Relaxed structures from a DFT study of interstitial H in amorphous In-Hf-Zn oxide (In:Hf:Zn = 3:1:2)

They can include metastable forms and reference structures, such as a clean host or a free molecule. Learned potentials proposed many of the starting structures, and made any amorphous part.

A periodic cell (HHf10In30O85Zn20, charge +1), relaxed in r2SCAN:
146
Lattice="12.2085 0 0 0 12.2085 0 0 0 12.2085" pbc="T T T"
Zn 5.006 8.113 0.078
O 11.444 11.162 0.068
O 10.305 1.261 0.219
O 5.526 6.257 0.301
O 7.271 1.894 0.475
O 6.724 9.015 0.498
Zn 8.926 5.503 0.715
O 0.371 8.357 0.675
O 2.923 11.147 0.798
Zn 7.475 12.133 0.758
O 3.864 1.263 1.026
Zn 3.707 3.166 1.09
O 1.171 5.686 1.079
Zn 0.561 3.808 1.186
O 9.444 8.787 1.397
In 2.317 9.28 1.507
O 0.516 1.168 1.682
In 11.115 9.96 1.831
O 5.394 3.727 1.857
Hf 4.699 11.756 1.886
O 7.885 4.537 2.121
Hf 10.683 1.137 2.216
Hf 5.974 5.66 2.245
O 10.235 6.064 2.207
O 4.51 9.513 2.206
Zn 1.786 12.094 2.201
O 6.705 11.2 2.265
O 11.363 3.293 2.398
In 0.02 6.909 2.449
Hf 7.001 2.642 2.466
O 2.392 3.329 2.609
O 7.175 7.265 2.562
Hf 6.542 9.252 2.591
O 8.921 1.954 2.74
Zn 2.483 5.329 2.735
O 4.078 6.302 2.712
O 0.805 10.475 2.691
O 10.12 11.515 2.865
Zn 9.806 4.333 3.041
O 5.67 1.162 3.057
O 1.902 8.032 3.175
In 9.189 7.589 3.253
Zn 3.686 1.962 3.423
O 3.334 12.181 3.392
O 11.195 8.445 3.54
O 0.797 5.386 3.755
O 8.169 9.36 3.946
In 0.573 2.977 3.97
In 3.812 7.883 4.028
O 5.96 5.123 4.213
O 11.14 1.461 4.325
O 5.597 8.875 4.534
O 7.201 2.723 4.632
In 0.759 9.456 4.557
In 9.463 10.759 4.778
O 9.465 4.119 4.941
In 9.183 1.966 4.978
O 1.607 1.406 5.053
Zn 4.637 4.068 5.15
In 6.137 0.985 5.248
O 4.293 2.134 5.271
O 8.487 6.785 5.316
O 2.712 10.045 5.348
Zn 7.251 8.338 5.537
In 3.053 12.124 5.499
In 7.481 4.834 5.606
O 11.47 10.815 5.558
O 8.262 0.115 5.651
Zn 12.122 0.475 5.693
In 0.998 5.757 5.795
O 0.315 3.64 5.918
O 2.861 4.578 5.925
O 0.843 7.89 5.916
O 3.906 7.23 6.03
O 5.012 11.549 6.221
Zn 10.677 4.014 6.468
O 9.183 9.285 6.459
In 4.484 9.368 6.487
O 5.559 4.777 6.803
In 9.952 7.304 6.839
In 2.065 2.728 6.906
O 11.336 5.777 6.882
O 9.737 2.195 7.066
O 6.478 1.618 7.331
O 6.383 8.776 7.303
O 2.922 0.81 7.534
O 0.279 0.953 7.518
Hf 3.806 5.804 7.455
Zn 11.141 10.33 7.507
H 8.616 3.433 7.585
O 7.971 4.171 7.684
Hf 1.266 8.36 7.833
O 1.763 6.255 7.875
O 0.918 10.432 7.92
In 8.333 0.723 7.972
O 11.373 8.389 8.105
O 3.231 8.865 8.131
In 5.007 0.242 8.205
In 8.111 9.795 8.157
In 5.805 3.354 8.363
O 3.671 3.821 8.459
O 9.679 11.237 8.502
O 0.899 3.402 8.648
Zn 0.083 5.236 8.625
In 11.18 2.136 8.704
O 9.065 6.793 8.667
O 6.861 11.439 8.785
Hf 1.496 12.109 8.872
O 10.543 4.112 9.102
O 4.939 6.388 9.054
Zn 5.994 7.949 9.088
O 3.695 11.449 9.503
In 8.575 5.061 9.712
Zn 10.577 7.434 9.727
O 9.14 1.449 9.813
O 5.251 1.588 9.841
O 11.816 0.486 9.93
O 7.573 8.886 9.93
O 1.253 8.213 9.989
In 2.356 3.426 10.174
O 6.619 4.171 10.19
In 3.079 9.493 10.173
O 2.079 1.321 10.496
O 11.92 6.124 10.511
O 5.03 9.008 10.496
O 1.501 10.873 10.575
O 2.653 5.494 10.718
O 10.271 9.092 10.722
In 6.418 10.559 10.709
In 9.974 11.822 10.679
In 4.824 5.334 10.842
Zn 11.234 4.299 10.985
In 0.013 9.597 11.118
In 3.836 0.509 11.249
Zn 6.019 2.564 11.33
O 4.14 3.431 11.472
O 8.6 6.687 11.469
Hf 1.439 6.761 11.522
Zn 8.921 2.329 11.599
O 0.516 3.214 11.587
O 9.396 4.168 11.569
O 8.335 11.002 11.656
In 0.343 0.996 11.818
Hf 8.566 8.621 11.821
O 2.993 8.11 12.068
O 5.543 11.78 12.109

A periodic cell (HHf10In30O85Zn20, charge +1), relaxed in HSE06:
146
Lattice="12.2085 0 0 0 12.2085 0 0 0 12.2085" pbc="T T T"
Zn 5.012 8.108 0.074
O 11.429 11.155 0.064
O 10.317 1.266 0.235
O 5.518 6.239 0.3
O 7.273 1.891 0.468
O 6.742 9.001 0.49
Zn 8.936 5.505 0.708
O 0.387 8.353 0.674
Zn 7.463 12.126 0.743
O 2.922 11.119 0.819
O 3.868 1.247 1.014
Zn 3.727 3.152 1.077
O 1.153 5.699 1.084
Zn 0.596 3.793 1.204
O 9.453 8.791 1.392
In 2.329 9.258 1.514
O 0.512 1.14 1.673
In 11.11 9.968 1.836
O 5.383 3.707 1.906
Hf 4.693 11.734 1.872
O 7.875 4.524 2.099
Hf 10.695 1.14 2.235
Hf 5.987 5.642 2.245
O 10.228 6.058 2.226
O 4.532 9.493 2.177
O 6.699 11.184 2.244
Zn 1.782 12.066 2.198
O 11.389 3.287 2.42
Hf 7.006 2.622 2.469
In 0.015 6.907 2.455
O 2.373 3.326 2.582
O 7.179 7.256 2.568
Hf 6.546 9.242 2.579
O 8.935 1.97 2.747
Zn 2.469 5.328 2.716
O 4.085 6.268 2.714
O 0.798 10.45 2.693
O 10.127 11.517 2.877
O 5.69 1.134 3.05
Zn 9.803 4.316 3.041
In 9.192 7.596 3.245
O 1.942 8.04 3.19
Zn 3.71 1.949 3.384
O 3.336 12.181 3.387
O 11.203 8.433 3.526
O 0.807 5.41 3.769
O 8.174 9.357 3.945
In 0.576 2.977 3.987
In 3.84 7.818 4.034
O 5.97 5.128 4.222
O 11.131 1.465 4.34
O 5.58 8.869 4.521
O 7.201 2.709 4.628
In 0.774 9.457 4.557
In 9.453 10.761 4.78
O 9.449 4.111 4.944
In 9.177 1.964 4.987
O 1.596 1.416 5.062
In 6.14 0.986 5.248
O 4.304 2.124 5.234
Zn 4.642 4.059 5.168
O 8.485 6.789 5.33
O 2.68 10.108 5.394
Zn 7.241 8.344 5.536
In 3.065 12.165 5.495
O 8.258 0.116 5.642
In 7.483 4.842 5.603
O 11.453 10.808 5.556
Zn 12.112 0.466 5.702
In 1 5.772 5.802
O 0.306 3.657 5.914
O 0.862 7.903 5.915
O 2.854 4.561 5.957
O 3.902 7.232 6.038
O 5.007 11.57 6.224
Zn 10.667 4.032 6.463
O 9.159 9.283 6.471
In 4.451 9.382 6.469
O 5.561 4.779 6.808
In 2.021 2.725 6.911
O 11.336 5.794 6.872
In 9.934 7.303 6.853
O 9.721 2.183 7.073
O 6.476 1.623 7.342
O 6.353 8.809 7.292
O 2.915 0.837 7.534
O 0.279 0.967 7.526
Hf 3.801 5.795 7.469
Zn 11.121 10.323 7.507
H 8.611 3.429 7.563
O 7.981 4.174 7.665
Hf 1.258 8.378 7.836
O 1.763 6.27 7.87
O 0.891 10.442 7.949
In 8.324 0.731 7.988
O 11.365 8.384 8.087
O 3.222 8.886 8.13
In 8.082 9.818 8.146
In 4.998 0.251 8.204
In 5.806 3.361 8.359
O 3.7 3.85 8.502
O 9.656 11.243 8.503
Zn 0.09 5.236 8.615
In 11.17 2.124 8.7
O 0.916 3.404 8.655
O 9.083 6.764 8.677
O 6.847 11.451 8.79
Hf 1.499 12.115 8.884
O 10.553 4.09 9.089
O 4.935 6.398 9.061
Zn 5.965 7.979 9.071
O 3.676 11.467 9.491
In 8.587 5.043 9.701
Zn 10.586 7.439 9.727
O 9.147 1.437 9.82
O 5.245 1.58 9.841
O 11.815 0.494 9.938
O 7.575 8.897 9.915
O 1.252 8.222 9.993
In 2.364 3.428 10.178
O 6.629 4.172 10.167
In 3.077 9.503 10.167
O 2.078 1.328 10.514
O 11.933 6.12 10.496
O 5.023 9.03 10.497
O 1.508 10.872 10.581
O 2.652 5.484 10.743
O 10.295 9.093 10.721
In 6.425 10.556 10.706
In 9.978 11.817 10.675
In 4.822 5.334 10.832
Zn 11.244 4.304 10.972
In 0.027 9.603 11.137
In 3.843 0.518 11.235
Zn 6.03 2.57 11.312
O 4.155 3.438 11.465
O 9.401 4.173 11.549
O 8.623 6.699 11.469
Hf 1.439 6.769 11.522
Zn 8.939 2.328 11.612
O 0.516 3.218 11.599
O 8.335 11.005 11.638
In 0.324 1.02 11.818
Hf 8.581 8.628 11.808
O 2.992 8.113 12.06
O 5.531 11.767 12.092

A periodic cell (HHf10In30O85Zn20, charge +1), relaxed in r2SCAN:
146
Lattice="12.2085 0 0 0 12.2085 0 0 0 12.2085" pbc="T T T"
O 5.664 6.28 0.114
O 10.304 1.137 0.15
O 5.395 11.425 0.174
O 12.017 11.205 0.324
Zn 9.023 5.601 0.526
O 7.082 1.819 0.551
O 6.835 8.997 0.604
O 0.445 8.294 0.709
Zn 7.307 12.104 0.908
Zn 3.782 3.035 1.04
O 2.849 11.06 1.018
O 3.741 1.158 1.078
O 1.27 5.62 1.124
Zn 0.786 3.65 1.214
O 5.432 3.799 1.546
O 9.497 8.988 1.472
In 2.348 9.14 1.547
O 0.529 1.256 1.726
O 7.942 4.582 1.848
In 11.243 10.001 1.926
Hf 6.04 5.698 2.039
O 10.235 6.104 2.144
Hf 4.661 11.757 2.078
Hf 10.676 1.18 2.185
O 11.355 3.33 2.282
O 4.512 9.455 2.332
Zn 1.664 12.056 2.284
In 0.012 6.86 2.407
O 6.663 11.268 2.518
O 8.877 2.033 2.647
Hf 6.902 2.82 2.596
O 2.408 3.379 2.578
O 7.186 7.243 2.638
Hf 6.597 9.274 2.682
Zn 2.521 5.395 2.811
Zn 9.764 4.332 2.887
O 4.233 6.211 2.876
O 0.887 10.39 2.878
O 10.181 11.577 2.907
O 5.519 1.336 3.109
In 9.226 7.608 3.247
O 1.967 7.912 3.26
O 3.248 12.169 3.509
Zn 3.477 1.98 3.562
O 11.242 8.389 3.553
O 6.223 4.6 3.841
O 0.754 5.364 3.771
In 0.492 3.088 3.959
In 3.939 7.966 4.017
O 8.235 9.349 3.993
O 11.175 1.52 4.256
O 5.699 8.909 4.564
O 7.282 2.603 4.748
In 0.757 9.324 4.667
O 9.503 4.077 4.812
In 9.49 10.746 4.82
In 9.221 1.902 4.939
O 1.661 1.486 5.002
Zn 4.614 4.37 4.965
In 6.005 1.089 5.274
O 4.213 2.433 5.344
O 8.502 6.8 5.311
Zn 0.016 0.457 5.47
In 7.576 4.845 5.509
O 11.511 10.819 5.526
Zn 7.215 8.306 5.616
O 2.604 10.014 5.608
In 2.969 12.059 5.571
O 8.309 0.099 5.696
In 0.862 5.728 5.822
O 2.884 4.869 5.856
O 0.343 3.607 5.96
O 3.909 7.386 5.998
O 0.478 7.844 6.088
O 4.99 11.661 6.106
Zn 10.569 3.916 6.466
O 5.584 5.147 6.5
O 9.282 9.27 6.516
In 2.403 2.901 6.737
In 4.326 9.388 6.809
O 11.186 5.641 6.942
In 9.971 7.307 6.881
O 9.942 2.069 7.019
O 0.298 0.413 7.413
O 6.347 1.725 7.414
O 6.344 8.803 7.366
O 2.94 0.915 7.531
Hf 3.728 6.087 7.508
Zn 11.268 10.876 7.515
O 7.97 4.276 7.599
In 8.299 0.824 7.862
O 1.609 6.082 7.895
In 5.897 3.725 8.011
In 4.975 0.227 8.148
Hf 0.934 8.132 8.05
In 8.142 9.865 8.115
H 8.288 5.911 8.192
O 3.115 8.113 8.236
O 0.741 10.15 8.25
O 3.778 3.902 8.323
O 9.651 11.407 8.434
In 11.536 1.954 8.47
O 1.082 3.211 8.513
O 8.673 6.756 8.523
O 3.574 10.799 8.472
O 11.214 7.884 8.554
O 6.892 11.485 8.606
Zn 0.071 5.053 8.651
Hf 1.739 11.903 8.777
O 5.184 6.266 9.039
O 10.752 3.788 9.153
Zn 6.316 7.821 9.156
In 8.665 3.723 9.502
O 8.796 1.59 9.838
O 11.799 0.404 9.932
Zn 10.276 7.002 9.969
O 7.694 9.04 9.958
In 2.445 3.283 10.086
O 6.552 3.722 10.071
In 3.185 9.137 10.057
O 5.13 0.598 10.211
O 1.194 8.157 10.174
O 2.144 1.114 10.356
O 5.173 9.088 10.416
O 11.993 5.878 10.596
O 1.988 10.785 10.6
In 6.354 10.838 10.591
In 9.873 11.917 10.584
O 2.744 5.407 10.675
In 4.925 5.136 10.79
O 10.323 9.771 10.843
Zn 11.292 4.099 11.082
Zn 5.872 2.163 11.187
In 0.152 9.706 11.153
O 4.147 3.226 11.335
In 3.525 0.006 11.531
O 9.4 4.065 11.528
O 9.163 7.05 11.511
O 0.669 3.093 11.578
Hf 1.488 6.617 11.552
O 8.193 11.208 11.66
In 0.362 0.956 11.808
Hf 8.673 8.963 11.86
Zn 8.791 2.299 12.033
O 3.122 8.008 12.073
Zn 5.161 8.18 12.2

A periodic cell (HHf10In30O85Zn20, charge +1), relaxed in HSE06:
146
Lattice="12.2085 0 0 0 12.2085 0 0 0 12.2085" pbc="T T T"
O 5.616 6.261 0.147
O 10.289 1.157 0.163
Zn 8.829 2.463 0.197
O 5.382 11.445 0.159
O 12.073 11.211 0.36
Zn 9.031 5.644 0.514
O 7.052 1.832 0.563
O 6.853 9.002 0.594
O 0.451 8.29 0.714
Zn 7.279 12.112 0.881
Zn 3.791 3.004 1.029
O 2.865 11.017 1.009
O 3.688 1.134 1.08
O 1.259 5.636 1.122
Zn 0.791 3.657 1.213
O 9.524 8.993 1.456
In 2.353 9.114 1.549
O 5.39 3.798 1.622
O 0.535 1.246 1.716
O 7.926 4.561 1.792
In 11.252 10.001 1.932
Hf 6.054 5.684 2.061
Hf 4.646 11.733 2.071
Hf 10.72 1.166 2.195
O 10.227 6.096 2.154
Zn 1.663 12.021 2.243
O 11.378 3.33 2.299
O 4.531 9.427 2.319
In 0.002 6.858 2.404
O 6.644 11.266 2.498
O 8.905 2.082 2.56
Hf 6.877 2.806 2.613
O 2.381 3.382 2.579
O 7.209 7.236 2.61
Hf 6.618 9.272 2.669
Zn 2.511 5.408 2.804
Zn 9.759 4.319 2.889
O 0.889 10.366 2.885
O 10.209 11.576 2.922
O 4.258 6.15 2.982
O 5.487 1.329 3.099
In 9.234 7.614 3.235
O 2.013 7.91 3.261
Zn 3.443 1.963 3.544
O 11.253 8.374 3.549
O 3.235 12.155 3.503
O 0.751 5.387 3.774
O 6.301 4.591 3.863
In 0.509 3.094 3.96
In 3.97 7.954 4.034
O 8.269 9.36 3.953
O 11.176 1.528 4.253
O 5.737 8.875 4.532
O 7.299 2.526 4.707
In 0.775 9.319 4.668
O 9.48 4.057 4.813
In 9.511 10.726 4.827
In 9.234 1.89 4.937
O 1.655 1.472 5.01
Zn 4.624 4.431 4.95
In 5.922 1.15 5.269
O 4.185 2.493 5.306
O 8.512 6.79 5.304
Zn 12.205 0.462 5.49
In 7.596 4.858 5.544
O 11.512 10.8 5.545
Zn 7.242 8.334 5.628
O 2.607 10.024 5.624
In 2.962 12.053 5.562
O 8.39 0.082 5.698
In 0.876 5.745 5.818
O 0.375 3.625 5.943
O 2.885 4.894 5.88
O 3.915 7.404 6.022
O 0.526 7.852 6.085
O 4.981 11.703 6.085
Zn 10.593 3.918 6.441
O 5.598 5.144 6.511
O 9.178 9.221 6.493
In 2.412 2.912 6.734
O 11.199 5.651 6.918
In 9.95 7.292 6.882
In 4.289 9.379 6.852
O 9.982 2.072 6.983
O 0.302 0.413 7.431
O 6.337 1.73 7.393
O 6.306 8.818 7.376
O 2.948 0.921 7.517
Hf 3.721 6.083 7.519
Zn 11.289 10.886 7.542
O 7.971 4.257 7.625
In 8.306 0.792 7.792
O 1.604 6.094 7.904
In 5.904 3.726 8.018
In 4.983 0.228 8.132
Hf 0.922 8.132 8.059
In 8.125 9.865 8.123
H 8.334 5.851 8.222
O 3.784 3.899 8.325
O 3.104 8.111 8.268
O 0.764 10.153 8.256
O 9.641 11.37 8.413
In 11.524 1.949 8.472
O 1.083 3.201 8.51
O 8.71 6.707 8.524
O 11.193 7.916 8.523
O 3.584 10.804 8.458
Zn 0.072 5.035 8.631
O 6.881 11.483 8.595
Hf 1.761 11.905 8.77
O 5.166 6.261 9.062
O 10.739 3.774 9.15
Zn 6.273 7.843 9.156
In 8.659 3.636 9.534
O 8.809 1.544 9.7
O 11.761 0.423 9.943
Zn 10.271 6.979 9.938
O 7.684 9.035 9.952
In 2.44 3.278 10.084
O 6.548 3.716 10.069
In 3.168 9.132 10.078
O 5.11 0.589 10.195
O 1.164 8.18 10.189
O 2.131 1.112 10.358
O 5.154 9.104 10.429
O 11.988 5.879 10.572
O 2.003 10.79 10.593
In 6.336 10.844 10.576
In 9.815 11.983 10.557
O 2.726 5.393 10.689
In 4.907 5.134 10.799
O 10.329 9.852 10.865
Zn 11.296 4.098 11.059
Zn 5.883 2.152 11.159
In 0.146 9.737 11.165
O 4.147 3.225 11.328
In 3.513 0.007 11.529
O 9.407 4.071 11.538
Hf 1.473 6.624 11.546
O 9.184 7.09 11.503
O 0.665 3.091 11.582
O 8.163 11.224 11.629
In 0.331 0.968 11.8
Hf 8.689 8.999 11.845
O 3.11 8.001 12.062
Zn 5.17 8.179 12.206

A periodic cell (HHf10In30O85Zn20, charge +1), relaxed in r2SCAN:
146
Lattice="12.2085 0 0 0 12.2085 0 0 0 12.2085" pbc="T T T"
O 5.663 6.286 0.108
O 10.328 1.21 0.157
O 5.422 11.451 0.161
O 11.785 11.206 0.253
O 7.191 1.835 0.463
Zn 9.042 5.578 0.615
O 6.794 8.973 0.616
O 0.456 8.313 0.717
Zn 7.379 12.138 0.907
Zn 3.798 3.053 1.011
O 2.85 11.086 1.001
O 3.786 1.175 1.084
O 1.285 5.644 1.113
Zn 0.736 3.731 1.179
O 5.494 3.793 1.446
O 9.468 8.969 1.507
In 2.368 9.162 1.546
O 0.535 1.221 1.743
O 7.966 4.588 1.947
In 11.208 10.004 1.945
Hf 6.032 5.699 2.037
Hf 4.697 11.749 2.064
Hf 10.656 1.175 2.172
O 10.275 6.1 2.193
O 11.374 3.315 2.285
O 4.52 9.494 2.345
Zn 1.708 12.071 2.327
In 0.047 6.883 2.427
Hf 6.936 2.805 2.536
O 6.7 11.257 2.489
O 2.449 3.371 2.563
O 7.197 7.226 2.646
O 8.864 1.984 2.675
Hf 6.611 9.265 2.692
Zn 2.558 5.394 2.782
O 4.233 6.277 2.812
O 0.876 10.408 2.846
Zn 9.816 4.326 2.923
O 10.162 11.577 2.928
O 5.563 1.324 3.092
O 1.975 7.939 3.247
In 9.236 7.585 3.289
Zn 3.575 1.98 3.516
O 3.294 12.182 3.506
O 11.25 8.402 3.565
O 0.804 5.353 3.738
O 6.114 4.56 3.815
In 0.571 3.016 3.901
In 3.934 7.992 4.034
O 8.247 9.334 3.993
O 11.175 1.526 4.268
O 5.715 8.907 4.568
In 0.775 9.351 4.649
O 7.272 2.604 4.74
O 9.494 4.055 4.812
In 9.203 1.865 4.918
In 9.489 10.71 4.85
O 1.634 1.421 5.026
Zn 4.595 4.291 5.022
In 6.028 1.064 5.285
O 8.448 6.738 5.333
O 4.204 2.349 5.36
In 7.526 4.814 5.419
Zn 12.175 0.48 5.543
O 2.671 10.003 5.536
O 11.5 10.795 5.546
Zn 7.231 8.323 5.645
In 2.994 12.065 5.569
O 8.316 0.069 5.73
In 0.915 5.741 5.781
O 0.413 3.608 5.887
O 2.905 4.827 5.886
O 3.965 7.332 5.995
O 0.673 7.841 6.037
O 5.002 11.651 6.135
Zn 10.719 3.887 6.328
O 9.149 9.128 6.512
O 5.632 5.038 6.552
In 2.325 2.864 6.777
In 4.32 9.374 6.819
O 11.226 5.641 6.859
O 9.819 2.155 7.011
In 9.811 7.141 7.02
H 8.636 3.284 7.341
O 6.369 1.664 7.445
O 6.314 8.783 7.404
O 0.135 0.489 7.484
O 2.879 0.894 7.55
O 8.028 4.057 7.483
Hf 3.717 6.07 7.519
Zn 11.284 10.83 7.528
In 8.316 0.74 7.935
O 1.608 6.066 7.905
In 5.849 3.61 8.047
Hf 0.945 8.132 8.008
In 4.957 0.188 8.177
O 3.134 8.107 8.221
In 8.136 9.805 8.158
O 0.806 10.17 8.175
O 3.735 3.856 8.336
O 11.225 7.935 8.449
O 9.67 11.281 8.449
O 0.962 3.172 8.547
O 3.559 10.808 8.503
Zn 0.028 5.048 8.614
In 11.264 1.955 8.655
O 6.899 11.45 8.652
O 8.822 6.569 8.799
Hf 1.631 11.965 8.806
O 5.153 6.26 9.044
O 10.638 3.92 9.134
Zn 6.232 7.838 9.196
In 8.618 4.656 9.527
O 9.165 1.43 9.787
O 11.886 0.315 9.964
O 6.613 3.834 10.03
Zn 10.349 7.232 10.046
O 7.661 8.992 9.997
In 3.163 9.194 10.022
In 2.391 3.296 10.08
O 1.208 8.176 10.145
O 5.16 0.654 10.213
O 2.147 1.151 10.407
O 5.141 9.107 10.435
O 11.977 5.952 10.615
O 1.942 10.815 10.616
In 6.384 10.814 10.629
In 9.984 11.755 10.647
O 2.726 5.402 10.675
In 4.903 5.148 10.797
O 10.342 9.535 10.801
Zn 11.243 4.169 11.048
Zn 5.896 2.219 11.208
In 0.173 9.683 11.194
O 4.152 3.232 11.3
In 3.549 0.043 11.524
O 9.344 4.139 11.502
Hf 1.489 6.64 11.537
Zn 8.838 2.26 11.636
O 0.604 3.126 11.566
O 9.131 7.001 11.582
O 8.252 11.147 11.695
In 0.353 0.978 11.84
Hf 8.634 8.893 11.91
O 3.108 8.029 12.068
Zn 5.12 8.175 12.205

A periodic cell (HHf10In30O85Zn20, charge +1), relaxed in HSE06:
146
Lattice="12.2085 0 0 0 12.2085 0 0 0 12.2085" pbc="T T T"
Zn 5.136 8.178 -0.001
O 5.646 6.275 0.116
O 10.323 1.166 0.161
O 5.412 11.472 0.155
O 11.945 11.203 0.343
O 7.181 1.844 0.453
Zn 9.051 5.595 0.595
O 6.82 8.984 0.605
O 0.475 8.293 0.722
Zn 7.352 12.141 0.893
Zn 3.819 3.029 1.002
O 2.867 11.051 1.002
O 3.739 1.157 1.085
O 1.271 5.642 1.113
Zn 0.757 3.706 1.193
O 5.482 3.795 1.479
O 9.49 9.008 1.503
In 2.374 9.142 1.555
O 0.536 1.236 1.752
O 7.96 4.583 1.917
Hf 6.048 5.693 2.042
In 11.226 10.02 1.971
Hf 4.682 11.731 2.062
Hf 10.67 1.181 2.185
O 10.267 6.105 2.2
O 11.381 3.317 2.302
O 4.542 9.477 2.331
Zn 1.694 12.045 2.29
In 0.038 6.877 2.422
Hf 6.936 2.802 2.536
O 6.685 11.26 2.483
O 2.43 3.375 2.564
O 7.221 7.228 2.623
O 8.872 1.992 2.671
Hf 6.63 9.267 2.68
Zn 2.544 5.402 2.774
O 4.247 6.242 2.849
Zn 9.806 4.323 2.916
O 0.891 10.388 2.876
O 10.187 11.588 2.949
O 5.546 1.331 3.079
In 9.246 7.603 3.272
O 2.014 7.94 3.257
Zn 3.549 1.967 3.5
O 3.281 12.178 3.502
O 11.265 8.391 3.556
O 0.798 5.378 3.746
O 6.155 4.567 3.826
In 0.572 3.016 3.909
In 3.966 7.963 4.039
O 8.27 9.339 3.987
O 11.169 1.538 4.279
O 5.74 8.868 4.534
O 7.27 2.579 4.729
In 0.79 9.339 4.661
O 9.476 4.043 4.807
In 9.197 1.858 4.915
In 9.493 10.712 4.858
O 1.628 1.419 5.037
Zn 4.604 4.323 5.023
In 5.974 1.113 5.275
O 4.181 2.391 5.336
O 8.453 6.733 5.348
In 7.537 4.822 5.425
Zn 12.165 0.472 5.542
O 2.656 10.026 5.575
O 11.492 10.781 5.552
In 2.987 12.068 5.562
O 8.362 0.067 5.74
Zn 7.231 8.324 5.652
In 0.915 5.756 5.782
O 0.428 3.624 5.879
O 2.902 4.848 5.901
O 3.955 7.353 6.015
O 0.676 7.85 6.055
O 4.994 11.697 6.114
Zn 10.724 3.897 6.299
O 9.11 9.108 6.533
O 5.644 5.042 6.559
In 2.333 2.871 6.771
O 11.226 5.649 6.852
In 4.269 9.366 6.854
O 9.825 2.16 7.005
In 9.796 7.131 7.039
H 8.644 3.265 7.308
O 6.354 1.669 7.441
O 6.276 8.811 7.405
O 0.138 0.479 7.489
O 2.879 0.895 7.543
O 8.028 4.025 7.463
Hf 3.703 6.071 7.529
Zn 11.282 10.833 7.536
In 8.306 0.749 7.91
O 1.599 6.074 7.908
In 5.838 3.61 8.037
Hf 0.921 8.13 8.034
In 4.953 0.183 8.163
In 8.107 9.825 8.151
O 0.794 10.167 8.201
O 3.736 3.859 8.333
O 3.109 8.102 8.251
O 9.646 11.295 8.424
O 0.982 3.16 8.542
O 11.199 7.94 8.463
O 3.561 10.801 8.486
In 11.28 1.944 8.631
Zn 0.037 5.022 8.596
O 6.891 11.466 8.654
O 8.856 6.486 8.808
Hf 1.643 11.961 8.806
O 10.655 3.883 9.13
O 5.134 6.267 9.057
Zn 6.202 7.863 9.19
In 8.627 4.577 9.499
O 9.128 1.448 9.769
O 11.863 0.326 9.972
O 6.608 3.829 10.002
Zn 10.36 7.138 10.036
O 7.669 8.994 9.983
In 3.155 9.186 10.039
In 2.394 3.287 10.082
O 5.132 0.637 10.198
O 1.185 8.191 10.17
O 2.138 1.144 10.409
O 5.133 9.125 10.441
O 11.995 5.928 10.6
O 1.968 10.817 10.607
In 6.368 10.823 10.623
In 9.935 11.795 10.59
O 2.721 5.386 10.691
In 4.894 5.151 10.795
O 10.358 9.669 10.845
Zn 11.257 4.151 11.036
Zn 5.896 2.208 11.171
In 0.183 9.71 11.221
O 4.161 3.235 11.288
In 3.536 0.039 11.527
O 9.352 4.142 11.486
Hf 1.487 6.642 11.544
O 0.606 3.108 11.577
O 9.191 7.054 11.6
Zn 8.848 2.261 11.662
O 8.221 11.175 11.662
In 0.336 0.972 11.845
Hf 8.663 8.939 11.896
O 3.109 8.028 12.063
